Simulation summary

compound; case; functional; remark; result
SiH(GeH₃)₂–OH + H2O (aqueous Si–O cleavage assisted by H₃PO₄, SiGe cluster model); 3 additional explicit water molecules, 1 M etchant, associative mechanism; ωB97M-V/C-PCM//B3LYP-D4; this method missed its lab check; "ΔG(separated reactants → reactant complex) at 25 °C 22.9 kJ/mol; ΔG(separated reactants → TS1) for Si-O formation with 2 H transfers at 25 °C 74.8 kJ/mol; ΔG(INT) vs. separated reactants (adduct, 25 °C) 71.0 kJ/mol; Gibbs free energy of the product complex relative to the separated reactants at 25 °C 33.4 kJ/mol"
splitting of the Si–N linkage of Si(OH)₂F-NHSiH₃ (a molecular model of silicon nitride) by a pair of HF molecules in aqueous media; 3 more waters included explicitly, 1 mol dm⁻³ etchant with its components already associated, proceeds associatively; PBE0-D3(BJ)/SMD//B3LYP-D4; this method missed its lab check; "ΔG(separated reactants → reactant complex) at 25 °C 14.9 kJ/mol; Gibbs free energy change at 25 °C from the separated reactants to transition state 1 (Si-F bond-forming step) 46.8 kJ/mol; ΔG(INT) vs. separated reactants (adduct, 25 °C) -9.1 kJ/mol; Gibbs free energy of TS2 (Si–N bond cleavage) relative to the separated reactants at 25 °C 2.4 kJ/mol; Gibbs free energy of the product complex relative to the separated reactants at 25 °C -52.3 kJ/mol"
Si–Si bond rupture in aqueous medium with OH⁻ as the etching species (silicon represented by the cluster SiF₃–SiH₂SiH₃); 3 additional explicit water molecules, 1 M etchant, associative mechanism; DLPNO-CCSD(T)/CBS//B3LYP-D4 plus ωB97M-V/SMD solvation; this method missed its lab check; "ΔG(separated reactants → reactant complex) at 25 °C 40.0 kJ/mol; free-energy difference at 25 °C (first intermediate, an adduct, minus separated reactants) 27.8 kJ/mol; G(INT2, adduct) − G(separated reactants) at 25 °C -64.9 kJ/mol; relative Gibbs energy of transition state 3 (separated reactants = 0), Si–Si bond cleavage, 25 °C -1.3 kJ/mol; Gibbs energy at 25 °C of the third reaction intermediate (bond broken, new group bonded to the center) minus that of the separated reactants -20.3 kJ/mol; ΔG‡ of TS4 measured from the separated reactants at 25 °C (step with 2 H transfers) -15.4 kJ/mol"
breaking of the Al-N bond in a cluster model of AlN, Al(OH)₂(H₂O)-NHAl(OH)₂(H₂O), on reaction with HBr in the aqueous phase; 1 M pre-complexed etchant, +3 explicit H2O, new metal-ligand bond forms first; ωB97M-V/SMD//B3LYP-D4; "this method missed its lab check; includes the metal's uptake of water; the metal may hold too few waters; forms with a further bridge, which can be much lower, were left out"; "ΔG(separated reactants → reactant complex) at 25 °C -48.5 kJ/mol; Gibbs free energy change at 25 °C from the separated reactants to transition state 1 (Al-Br bond-forming step) -13.5 kJ/mol; ΔG of the intermediate vs. separated reactants (bond intact, new ligand other than H2O on the metal, 25 °C) -22.2 kJ/mol; Gibbs free energy of TS2 (Al–N bond cleavage) relative to the separated reactants at 25 °C 29.5 kJ/mol; Gibbs free energy of the product complex relative to the separated reactants at 25 °C -58.4 kJ/mol"
reaction of H₃O⁺(aq) with the AlAs model cluster Al(OH)₂(H₂O)-AsH₂ that hydrolyzes the Al–As bond; 3 additional explicit water molecules, 1 M etchant, hydrolysis; ωB97M-V/SMD//B3LYP-D4; "this method missed its lab check; includes the metal's uptake of water; the metal may hold too few waters"; "ΔG(separated reactants → reactant complex) at 25 °C -12.1 kJ/mol; TS ΔG relative to infinitely separated reactants, Al-As cleavage and H transfer, 25 °C 30.4 kJ/mol; Gibbs free energy of the product complex relative to the separated reactants at 25 °C -81.5 kJ/mol"
reaction in which H₂O₂ keeps its own O–O bond while splitting the Sn–O bond of SnF₃–OSi(OH)₃ (a cluster model of tin silicate) in water; 3 added explicit waters, c(etchant) = 1 mol/L, via initial addition of the new group to the metal; ωB97M-V/C-PCM//B3LYP-D4; "this method missed its lab check; includes the metal's uptake of water; the metal may hold too few waters; forms with a further bridge, which can be much lower, were left out"; "ΔG(separated reactants → reactant complex) at 25 °C -111.7 kJ/mol; Gibbs free energy change at 25 °C from the separated reactants to transition state 1 (Sn-O bond-forming step) -80.0 kJ/mol; ΔG(INT1) at 25 °C relative to separated reactants (scissile bond intact, incoming non-water ligand coordinated to the metal) -110.1 kJ/mol; G(TS2, 2 H transfers) − G(separated reactants) at 25 °C -90.6 kJ/mol; relative Gibbs energy ΔG of INT2 (bond uncleaved, incoming non-water group bound to the metal, 25 °C, separated reactants as zero) -101.9 kJ/mol; Gibbs free energy of TS3 (Sn-O bond cleavage) relative to the separated reactants at 25 °C -54.6 kJ/mol"
aqueous cleavage of the Si-O bond of Si(OH)3-OPO(OH)2 (a cluster model of phosphosilicate glass) by HF with HCl; 3 more waters included explicitly, 1 mol dm⁻³ etchant with its components already associated, proceeds associatively; LC-ωPBE-D3(BJ)/SMD//B3LYP-D4; this method missed its lab check; "ΔG(separated reactants → reactant complex) at 25 °C -14.0 kJ/mol; Gibbs free energy difference ΔG at 25 °C of transition state 1 (Si-F formation accompanied by H transfer) with respect to the sum of the isolated reactants 30.7 kJ/mol; ΔG(INT) vs. separated reactants (adduct, 25 °C) -21.4 kJ/mol; Gibbs free energy of TS2 (Si–O bond cleavage) relative to the separated reactants at 25 °C -0.9 kJ/mol; Gibbs free energy of the product complex relative to the separated reactants at 25 °C -24.4 kJ/mol"
the aqueous cleavage of the Si-O bond of SiF3-OHf(OH)3 (a cluster model of a silicate of Hf) by HF; 3 further explicit waters, etchant at 1 mol/L, associative path; PBE0-D3(BJ)/SMD//B3LYP-D4; "this method missed its lab check; includes the metal's uptake of water; the metal may hold too few waters; forms with a further bridge, which can be much lower, were left out"; "ΔG(separated reactants → reactant complex) at 25 °C -41.0 kJ/mol; Gibbs free energy change at 25 °C from the separated reactants to transition state 1 (Si-F bond-forming step) -26.2 kJ/mol; free-energy difference at 25 °C (first intermediate, an adduct, minus separated reactants) -50.0 kJ/mol; G(TS2, 2 H transfers) − G(separated reactants) at 25 °C -12.3 kJ/mol; G(INT2, adduct) − G(separated reactants) at 25 °C -28.2 kJ/mol; Gibbs free energy of TS3 (Si-O bond formation) relative to the separated reactants at 25 °C -11.0 kJ/mol"
aqueous Y(OH)₂(H₂O)-OY(OH)₂(H₂O) + HF₂⁻ reaction (Y–O cleavage, Y₂O₃ cluster model); 3 added explicit waters, c(etchant) = 1 mol/L, via initial addition of the new group to the metal; ωB97M-V/SMD//B3LYP-D4; "this method missed its lab check; includes the metal's uptake of water; the metal may hold too few waters; forms with a further bridge, which can be much lower, were left out"; "ΔG(separated reactants → reactant complex) at 25 °C -78.6 kJ/mol; Gibbs free energy change at 25 °C from the separated reactants to transition state 1 (Y-F bond-forming step) -65.6 kJ/mol; ΔG(INT1) at 25 °C relative to separated reactants (scissile bond intact, incoming non-water ligand coordinated to the metal) -122.3 kJ/mol; Gibbs energy of the Y–F bond-forming transition state (TS2) at 25 °C measured from the reactants at infinite separation -97.8 kJ/mol; Gibbs free energy of TS3 (Y-O bond cleavage) relative to the separated reactants at 25 °C -101.4 kJ/mol"
Zr–O bond cleavage by H₃PO₄ in the zirconium silicate cluster model Zr(OSiH₃)₂(OH)-OSiH₃ in aqueous solution; 3 added explicit waters, c(etchant) = 1 mol/L, via initial addition of the new group to the metal; ωB97M-V/SMD//B3LYP-D4; "this method missed its lab check; includes the metal's uptake of water; the metal may hold too few waters; forms with a further bridge, which can be much lower, were left out"; "ΔG(separated reactants → reactant complex) at 25 °C -50.8 kJ/mol; Gibbs free energy change at 25 °C from the separated reactants to transition state 1 (Zr-O bond-forming step) -15.0 kJ/mol; ΔG(INT1) at 25 °C relative to separated reactants (scissile bond intact, incoming non-water ligand coordinated to the metal) -72.0 kJ/mol; relative Gibbs energy ΔG of INT2 (bond uncleaved, incoming non-water group bound to the metal, 25 °C, separated reactants as zero) -44.6 kJ/mol; Gibbs free energy of TS3 (Zr-O bond cleavage) relative to the separated reactants at 25 °C -19.9 kJ/mol; Gibbs free energy of the product complex relative to the separated reactants at 25 °C -43.5 kJ/mol"
aqueous oxidation of the Si-H bond of Si-H at a corner of a ten-atom cage cut from silicon and capped with H, as on a (111) face (a cluster model of silicon) by H2SO5; concerted oxidation pathway, 3 extra explicit waters, 1 mol L⁻¹ pre-associated etchant; r2SCAN-D4/SMD//B3LYP-D4; this method missed its lab check; "ΔG(separated reactants → reactant complex) at 25 °C 28.6 kJ/mol; Gibbs free energy of activation from the separated reactants, Si–O and H–O forming, Si–H and O–O breaking, H transferred, T = 25 °C 67.7 kJ/mol; Gibbs free energy of the product complex relative to the separated reactants at 25 °C -385.8 kJ/mol"
aqueous cleavage of the Si-H bond of Si(OH)3-H by F⁻ with NH4⁺; 3 more waters included explicitly, 1 mol dm⁻³ etchant with its components already associated, proceeds associatively; r2SCAN-D4/SMD//B3LYP-D4; this method missed its lab check; "ΔG(separated reactants → reactant complex) at 25 °C 4.8 kJ/mol; Gibbs free energy change at 25 °C from the separated reactants to transition state 1 (Si-F bond-forming step) 31.1 kJ/mol; ΔG(INT) vs. separated reactants (adduct, 25 °C) 24.0 kJ/mol; free energy of the Si–H cleavage/H-transfer transition state TS2 at 25 °C relative to the reactants at infinite separation 55.7 kJ/mol; Gibbs free energy of the product complex relative to the separated reactants at 25 °C -77.2 kJ/mol"
the aqueous cleavage of the Si-Si bond of SiH2-Si on an edge of a ten-atom cage cut from silicon and capped with H, as on a (100) face (a cluster model of silicon) by HF; 3 further explicit waters, etchant at 1 mol/L, associative path; r2SCAN-D4/SMD//B3LYP-D4; this method missed its lab check; "ΔG(separated reactants → reactant complex) at 25 °C 27.2 kJ/mol; free-energy difference at 25 °C (first intermediate, an adduct, minus separated reactants) 73.5 kJ/mol; Gibbs energy of the 2nd intermediate with respect to the infinitely separated reactants at 25 °C (bond ruptured, new group attached to the centre) 96.5 kJ/mol; Gibbs free energy of the product complex relative to the separated reactants at 25 °C -11.7 kJ/mol"
Ti-O bond breaking by H2O in the water-solvated Ti(OH)₃-OTi(OH)₃ cluster model of TiO₂; extra explicit H2O: 3, medium: pure water, reaction: hydrolysis; r2SCAN-D4/SMD//B3LYP-D4; "this method missed its lab check; includes the metal's uptake of water; the metal may hold too few waters; forms with a further bridge, which can be much lower, were left out"; "ΔG(separated reactants → reactant complex) at 25 °C -9.6 kJ/mol; free energy change from the separate reactants to the Ti-O bond-breaking transition state at 25 °C 34.8 kJ/mol"
the aqueous oxidation of the Si-H bond of Si(OSiH3)(SiH3)2-H (a cluster model of silicon's native oxide) by peracetic acid with HF; 3 further explicit waters, etchant at 1 mol/L, its parts already together, multistep oxidation; ωB97M-V/SMD//B3LYP-D4; this method missed its lab check; "ΔG(separated reactants → reactant complex) at 25 °C 27.1 kJ/mol; ΔG(separated reactants → TS1) for Si-O formation with 3 H transfers at 25 °C 81.3 kJ/mol; ΔG(INT) vs. separated reactants (adduct, 25 °C) 74.2 kJ/mol; relative free energy of the second TS (reference: separated reactants), H–O bond forming as the Si–H and O–O bonds break, with 3 H transfers, 25 °C 109.5 kJ/mol; Gibbs free energy of the product complex relative to the separated reactants at 25 °C -423.3 kJ/mol"
aqueous cleavage of the Si-N bond of Si(OH)₂F-NHSiH₃ (a cluster model of silicon nitride) by the HO₂⁻ anion with its O-O bond intact; 3 additional explicit water molecules, 1 M etchant, associative mechanism; r2SCAN-D4/SMD//B3LYP-D4; this method missed its lab check; "ΔG(separated reactants → reactant complex) at 25 °C -24.8 kJ/mol; Gibbs free energy change at 25 °C from the separated reactants to transition state 1 (Si-O bond-forming step) 4.5 kJ/mol; free-energy difference at 25 °C (first intermediate, an adduct, minus separated reactants) -20.5 kJ/mol; G(INT2, adduct) − G(separated reactants) at 25 °C 3.2 kJ/mol; Gibbs free energy of TS3 (Si-N bond cleavage) relative to the separated reactants at 25 °C 8.4 kJ/mol; Gibbs free energy of the product complex relative to the separated reactants at 25 °C -42.8 kJ/mol"
Ge–Si bond cleavage in GeH₃-SiH₃ (a cluster model of SiGe) by aqueous F⁻ in the presence of NH₄⁺; 3 additional explicit water molecules, 1 M preassociated etchant, direct pathway without adduct formation; PBE0-D3(BJ)/SMD//B3LYP-D4; this method missed its lab check; "ΔG(separated reactants → reactant complex) at 25 °C 28.0 kJ/mol; ΔG(INT1) relative to the separated reactants, bond broken with a new group on the center, 25 °C 160.8 kJ/mol; Gibbs energy of the 2nd intermediate with respect to the infinitely separated reactants at 25 °C (bond ruptured, new group attached to the centre) 165.2 kJ/mol; Gibbs free energy of the product complex relative to the separated reactants at 25 °C 61.9 kJ/mol"
the aqueous cleavage of the Si-O bond of Si(OSiH3)(OH)2-OSiH3 (a cluster model of SiO2) by acid hydrolysis with H3O⁺; 4 further explicit waters, etchant at 1 mol/L, associative path; LC-ωPBE-D3(BJ)/SMD//B3LYP-D4; "this method missed its lab check; probably too high, as the hydronium must stay beside the bond"; "ΔG(separated reactants → reactant complex) at 25 °C 23.9 kJ/mol; free-energy difference at 25 °C (first intermediate, an adduct, minus separated reactants) 73.2 kJ/mol; G(INT2, adduct) − G(separated reactants) at 25 °C 79.6 kJ/mol; Gibbs free energy of the third intermediate (adduct) relative to the separated reactants at 25 °C 82.4 kJ/mol; Gibbs free energy of the product complex relative to the separated reactants at 25 °C 48.5 kJ/mol"
aqueous cleavage of the Al-O bond of Al(OH)2(H2O)-OSi(OH)3 (a cluster model of a silicate of Al) by oxalic acid; 3 added explicit waters, c(etchant) = 1 mol/L, via initial addition of the new group to the metal; PBE0-D3(BJ)/SMD//B3LYP-D4; "this method missed its lab check; includes the metal's uptake of water; the metal may hold too few waters; forms with a further bridge, which can be much lower, were left out"; "ΔG(separated reactants → reactant complex) at 25 °C -34.5 kJ/mol; Gibbs free energy change at 25 °C from the separated reactants to transition state 1 (Al-O bond-forming step) 0.0 kJ/mol"
the aqueous cleavage of the W-O bond of WO2(OH)-OWO2OH (a cluster model of WO3) by F⁻; no further explicit waters, etchant at 1 mol/L, a path on which the metal first binds the new group; ωB97M-V/SMD//B3LYP-D4; "this method missed its lab check; includes the metal's uptake of water; the metal may hold too few waters; with so few waters the separated reactants lie too high, so the etchant seems too reactive; forms with a further bridge, which can be much lower, were left out"; "ΔG(separated reactants → reactant complex) at 25 °C -85.8 kJ/mol; Gibbs free energy difference ΔG at 25 °C of transition state 1 (W-F formation accompanied by H transfer) with respect to the sum of the isolated reactants -79.4 kJ/mol; ΔG of the intermediate vs. separated reactants (bond intact, new ligand other than H2O on the metal, 25 °C) -113.9 kJ/mol; G(TS2) − G(separated reactants) for W–O bond breaking with H transfer at 25 °C -83.0 kJ/mol; Gibbs free energy of the product complex relative to the separated reactants at 25 °C -88.6 kJ/mol"
Ti–N bond breaking by H₂PO₄⁻(aq) in the Ti(OH)₃-NHTi(OH)₃ cluster model of an oxidized Ti nitride surface; 3 added explicit waters, c(etchant) = 1 mol/L, via initial addition of the new group to the metal; LC-ωPBE-D3(BJ)/SMD//B3LYP-D4; "this method missed its lab check; includes the metal's uptake of water; the metal may hold too few waters; forms with a further bridge, which can be much lower, were left out"; "ΔG(separated reactants → reactant complex) at 25 °C -36.1 kJ/mol; Gibbs free energy change at 25 °C from the separated reactants to transition state 1 (Ti-O bond-forming step) -24.1 kJ/mol; ΔG(INT1) at 25 °C relative to separated reactants (scissile bond intact, incoming non-water ligand coordinated to the metal) -71.2 kJ/mol; Gibbs energy of the Ti–O bond-forming transition state (TS2) at 25 °C measured from the reactants at infinite separation -35.5 kJ/mol; relative Gibbs energy ΔG of INT2 (bond uncleaved, incoming non-water group bound to the metal, 25 °C, separated reactants as zero) -63.4 kJ/mol; Gibbs free energy of TS3 (Ti-N bond cleavage) relative to the separated reactants at 25 °C -33.2 kJ/mol"
W–O bond cleavage in WO₂(OH)-OWO₂OH (a cluster model of WO₃) by Cl⁻ in aqueous solution; 3 added explicit waters, c(etchant) = 1 mol/L, via initial addition of the new group to the metal; LC-ωPBE-D3(BJ)/SMD//B3LYP-D4; "this method missed its lab check; includes the metal's uptake of water; the metal may hold too few waters; forms with a further bridge, which can be much lower, were left out"; "ΔG(separated reactants → reactant complex) at 25 °C -47.4 kJ/mol; Gibbs free energy change at 25 °C from the separated reactants to transition state 1 (W-Cl bond-forming step) -42.0 kJ/mol; ΔG of the intermediate vs. separated reactants (bond intact, new ligand other than H2O on the metal, 25 °C) -53.5 kJ/mol; Gibbs free energy of the product complex relative to the separated reactants at 25 °C -12.3 kJ/mol"
oxidation of the Si-Si bond in the silicon cluster model Si(OH)₃-SiH₂SiH₃ by H₂O₂ in aqueous solution; 1 M etchant, +3 explicit H2O, multi-step oxidation; r2SCAN-D4/SMD//B3LYP-D4; this method missed its lab check; "ΔG(separated reactants → reactant complex) at 25 °C 12.6 kJ/mol; Gibbs free energy difference ΔG at 25 °C of transition state 1 (Si-O formation accompanied by H transfer) with respect to the sum of the isolated reactants 54.7 kJ/mol; ΔG(INT) vs. separated reactants (adduct, 25 °C) 49.8 kJ/mol; ΔG‡ of TS2 for Si–O formation with Si–Si cleavage, O–O cleavage and H transfer at 25 °C, measured from the separated reactants 49.2 kJ/mol; Gibbs free energy of the product complex relative to the separated reactants at 25 °C -520.2 kJ/mol"
the aqueous cleavage of the Si-Ge bond of Si(OH)3-GeH3 (a cluster model of SiGe) by water (helped by NH3); 3 further explicit waters, etchant at 1 mol/L, associative path; LC-ωPBE-D3(BJ)/SMD//B3LYP-D4; this method missed its lab check; "ΔG(separated reactants → reactant complex) at 25 °C 10.8 kJ/mol; Gibbs free energy change at 25 °C from the separated reactants to transition state 1 (Si-O bond-forming step) 62.3 kJ/mol; free-energy difference at 25 °C (first intermediate, an adduct, minus separated reactants) 55.0 kJ/mol; G(INT2, adduct) − G(separated reactants) at 25 °C 42.3 kJ/mol; Gibbs energy at 25 °C of the third reaction intermediate (bond broken, new group bonded to the center) minus that of the separated reactants 15.7 kJ/mol; Gibbs free energy of the fourth transition state (H transfer) relative to the separated reactants at 25 °C 21.3 kJ/mol"
HF₂⁻-mediated Si–N bond breaking in the Si(NH₂)₂(OH)-NHSiH₃ cluster model of silicon nitride in water; 1 further explicit water, etchant at 1 mol/L, associative path; LC-ωPBE-D3(BJ)/SMD//B3LYP-D4; "this method missed its lab check; with so few waters the separated reactants lie too high, so the etchant seems too reactive"; "ΔG(separated reactants → reactant complex) at 25 °C 17.5 kJ/mol; Gibbs free energy change at 25 °C from the separated reactants to transition state 1 (Si-F bond-forming step) 56.4 kJ/mol; free-energy difference at 25 °C (first intermediate, an adduct, minus separated reactants) -9.6 kJ/mol; G(TS2) − G(separated reactants) for H transfer at 25 °C 56.5 kJ/mol; G(INT2, adduct) − G(separated reactants) at 25 °C 55.8 kJ/mol; Gibbs free energy of TS3 (H transfer) relative to the separated reactants at 25 °C 54.3 kJ/mol"
aqueous cleavage of the Si-P bond of SiF3-PH2 (a cluster model of phosphorus-doped silicon) by HF; 3 additional explicit water molecules, 1 M etchant, associative mechanism; ωB97M-V/SMD//B3LYP-D4; this method missed its lab check; "ΔG(separated reactants → reactant complex) at 25 °C 34.3 kJ/mol; ΔG(separated reactants → TS1) for Si-F formation with 2 H transfers at 25 °C 35.5 kJ/mol; free-energy difference at 25 °C (first intermediate, an adduct, minus separated reactants) 6.8 kJ/mol; G(TS2, 2 H transfers) − G(separated reactants) at 25 °C 38.3 kJ/mol; G(INT2, adduct) − G(separated reactants) at 25 °C -20.7 kJ/mol; Gibbs free energy of TS3 (Si-O bond formation) relative to the separated reactants at 25 °C -11.6 kJ/mol"
oxidation of the Si-Si bond in the silicon cluster model SiH(SiH₃)₂-SiH₃ by H₂O₂ in aqueous solution; single-step oxidation, etchant concentration 1 mol L⁻¹, no added explicit H2O; ωB97M-V/C-PCM//B3LYP-D4; this method missed its lab check; "ΔG(separated reactants → reactant complex) at 25 °C 31.2 kJ/mol; transition-state Gibbs free energy relative to separated reactants, formation of 2 Si-O bonds with Si-Si and O-O cleavage at 25 °C 169.1 kJ/mol; Gibbs free energy of the product complex relative to the separated reactants at 25 °C -463.6 kJ/mol"
aqueous cleavage of the Si-O bond of Si(OH)3-OAl(OH)3⁻ (a cluster model of a silicate of Al) by HF with H3O⁺; 3 more waters included explicitly, 1 mol dm⁻³ etchant with its components already associated, proceeds associatively; ωB97M-V/C-PCM//B3LYP-D4; "this method missed its lab check; includes the metal's uptake of water; the metal may hold too few waters; forms with a further bridge, which can be much lower, were left out"; "ΔG(separated reactants → reactant complex) at 25 °C -73.3 kJ/mol; Gibbs free energy change at 25 °C from the separated reactants to transition state 1 (Si-F bond-forming step) -29.7 kJ/mol; free-energy difference at 25 °C (first intermediate, an adduct, minus separated reactants) -34.5 kJ/mol; G(TS2, 2 H transfers) − G(separated reactants) at 25 °C -19.6 kJ/mol"
the aqueous cleavage of the In-P bond of In(OH)2(H2O)-PH2 (a cluster model of InP) by OH⁻; 2 further explicit waters, etchant at 1 mol/L, hydrolysis; DLPNO-CCSD(T)/CBS//B3LYP-D4 plus ωB97M-V/SMD solvation; "this method missed its lab check; includes the metal's uptake of water; the metal may hold too few waters"; "ΔG(separated reactants → reactant complex) at 25 °C -47.8 kJ/mol; Gibbs energy of the first transition state relative to the separated reactants, In-P breaks, 25 °C 60.8 kJ/mol; relative Gibbs energy of the intermediate with respect to the separated reactants, with the bond broken and no new group other than water on the metal, at 25 °C 46.4 kJ/mol; G(TS2) − G(separated reactants) for H transfer at 25 °C 54.3 kJ/mol; Gibbs free energy of the product complex relative to the separated reactants at 25 °C -16.3 kJ/mol"
the aqueous cleavage of the Ge-O bond of Ge(OGeH3)2(OH)-OGeH3 (a cluster model of GeO2) by HF; 3 further explicit waters, etchant at 1 mol/L, associative path; LC-ωPBE-D3(BJ)/SMD//B3LYP-D4; this method missed its lab check; "ΔG(separated reactants → reactant complex) at 25 °C 12.7 kJ/mol; Gibbs free energy change at 25 °C from the separated reactants to transition state 1 (Ge-F bond-forming step) 50.9 kJ/mol; free-energy difference at 25 °C (first intermediate, an adduct, minus separated reactants) 30.9 kJ/mol; G(TS2) − G(separated reactants) for H transfer at 25 °C 34.5 kJ/mol; G(INT2, adduct) − G(separated reactants) at 25 °C 16.1 kJ/mol; Gibbs free energy of the third intermediate (adduct) relative to the separated reactants at 25 °C 17.7 kJ/mol"
aqueous oxidation of the SiF-Si back bond at a corner site of an H-capped Si10 cluster modelling silicon (111), by H₂O₂ with HF; 3 extra explicit H2O, preassociated etchant at 1 mol/L, multistep oxidation; LC-ωPBE-D3(BJ)/SMD//B3LYP-D4; this method missed its lab check; "ΔG(separated reactants → reactant complex) at 25 °C 20.2 kJ/mol; Gibbs free energy difference ΔG at 25 °C of transition state 1 (Si-O formation accompanied by H transfer) with respect to the sum of the isolated reactants 77.2 kJ/mol; ΔG‡ of TS2 for Si–O formation with Si–Si cleavage, O–O cleavage and H transfer at 25 °C, measured from the separated reactants 101.5 kJ/mol; Gibbs free energy of the product complex relative to the separated reactants at 25 °C -472.1 kJ/mol"
the aqueous cleavage of the Al-O bond of AlCl2(H2O)-OAl(OH)2(H2O) (a cluster model of Al2O3) by HF; 3 further explicit waters, etchant at 1 mol/L, a path on which the metal first binds the new group; r2SCAN-D4/SMD//B3LYP-D4; "this method missed its lab check; includes the metal's uptake of water; the metal may hold too few waters; forms with a further bridge, which can be much lower, were left out"; "ΔG(separated reactants → reactant complex) at 25 °C -43.5 kJ/mol; Gibbs free energy change at 25 °C from the separated reactants to transition state 1 (Al-F bond-forming step) -4.6 kJ/mol; ΔG of the intermediate vs. separated reactants (bond intact, new ligand other than H2O on the metal, 25 °C) -57.3 kJ/mol; Gibbs free energy of TS2 (Al–O bond cleavage) relative to the separated reactants at 25 °C -21.4 kJ/mol; Gibbs free energy of the product complex relative to the separated reactants at 25 °C -46.8 kJ/mol"